Computed values

| crystal | symmetry | case | method | electron affinity [eV] |
|---|---|---|---|---|
| C26H36Cd2N2S6(-111) surface | P-1, No. 2 | H (out of HS) termination above H, C (out of CH), half a plane of H, H (out of CH), H2S, C, S (out of HS) and CdNH2, from the bulk band edges | HSE06 | 1.6 |
| perovskite KNiF3 | Pm-3m | (110) surface, ending in half a plane of F over KNiF, from the bulk band edges | HSE06 | 2.6 |
| SrCaYBiO6(001) surface | P-1, No. 2 | 2 O termination above YBi, from the bulk band edges | HSE06 | 2.8 |
| Ca2NiWO6 | P21/c | (001) surface, ending in half a plane of Ca2O2 over 2 O, from the bulk band edges | HSE06 | 0.7 |
| BaCaSiS4(001) surface | P21/m, No. 11 | Ba termination above S, from the bulk band edges | HSE06 | 0.4 |
| SrSeO3(10-1) surface | P21/m, No. 11 | Se termination above 2 O, from the bulk band edges | r2SCAN | 2.0 |
| CrGeTe3(0001) surface | R-3, No. 148 | 3 Te termination above Ge, from the bulk band edges | HSE06 | 4.5 |
| alpha-C2SH (Ca2SiO3(OH)2) | - | (001) face, half a plane of O termination above H, O, Si, Ca, 2 O and H, from the bulk band edges | r2SCAN | 1.4 |